{"formula": "clean Cu(111)", "case": "surface Cu atom (bonded to 9 Cu, and to Cl and Mo of the adsorbate; 0.1 Å above the adsorbate-free surface's top heavy atom; one of 2 alike) beside the adsorbed product of the step MoCl5 → MoCl4* + Cl*, adsorbate coverage of 1.14 per nm²", "xc": "r²SCAN+rVV10", "remark": "the product may have lower forms", "d_min(Cu–Cu) [Å]": 2.50, "longest Cu-Cu bond distance [Å]": 2.59, "Cu–Cl bond length to the adsorbate [Å]": 2.36, "Cu–Mo bond length to the adsorbate [Å]": 2.94}